Simulation summary

Crystal, Space group, Case, Method, Result
MgTi5, P-6m2, "(11-20) surface, 8.8 Å film", HSE06 hybrid DFT, WF 3.4 eV
MgPb₂SSe₂, "Imm2, No. 44", "(100) surface plane, film thickness 10.2 Å", GGA-PBEsol, surface energy σ 0.6 J/m²
Sc₂Cu₂In, "P4/mbm, No. 127", "(100) surface plane, film thickness 7.1 Å", SCAN+rVV10, WF 3.6 eV
Ba2Au3, R-3m, -, r2SCAN+SOC, density of electronic states g(E) within roughly 0.2 eV on either side of the Fermi level 0.537 states/eV per atom
LaZn₂GaAl, "Imm2, No. 44", "(100) surface plane, film thickness 10.5 Å", mBEEF, density of electronic states g(E) within roughly 0.2 eV on either side of the Fermi level 0.530 states/eV per atom
La2Pd4Al3Si, P-4m2, -, r2SCAN meta-GGA, a 4.384 Å; c-axis lattice parameter 10.08 Å
Y2PdGe, Amm2, "(010) surface, 11.6 Å film", HSE12, WF 3.3 eV
α-cristobalite GeO₂, "P4₁2₁2, No. 92", "Co-on-Ge substitution (Co_Ge), 1/8 substitution", optB88-vdW+U, total magnetic moment per cell 5 μ_B; maximum local spin moment 3.241 μ_B